First-principles data

DFT-HSE06 run on La3Mg4Lu (P4/mmm), +2.25% biaxial strain in the (001) plane finished: V/N = 30.6 Å³/atom
DFT-r2SCAN run on KCr2F7 (Cmmm) (remark: not the ground state) finished: V/N = 12.8 Å³/atom